formula	case	theory	remark	binding energy of occupied level 6 (counted from the highest, with levels of like energy grouped) [eV]	binding energy of occupied level 7 (counted from the highest, with levels of like energy grouped) [eV]	binding energy of occupied level 8 (counted from the highest, with levels of like energy grouped) [eV]
gaseous SeO3	name: selenium trioxide	G0W0@ωB97X-D3(BJ)//ωB97X-D3(BJ)	not checked against measurements	21.2	31.7	34.8